Computed values

We ran r2SCAN meta-GGA on Sc2MnTeO8 [Cmmm] and found that its largest single-site spin moment (m_max) is 2.651 Bohr magnetons.